First-principles data

With r²SCAN, we obtain for orthorhombic LiAgCu₄Ga₂S₈ in Amm2 ((010) plane strained biaxially by -1%) a volume of 18.7 Å³/atom.